Calculated properties

* Σ3 (112)[1-10] symmetric tilt CSL boundary in CsCl-type RhAl with Rh substituted by Zn, one solute atom per 0.87 nm²: RPBE (remark: not checked against measurements) minimum segregation energy over all sites, relative to a substitutional site in bulk RhAl (negative if bound) -1.00 eV